Calculated properties

crystal	symmetry	functional	mean bond length at the W site for 11-fold coordination [angstrom]
WMoU2B8	Amm2	PBEsol	2.396
Ir4WV3	Imm2	r2SCAN	2.678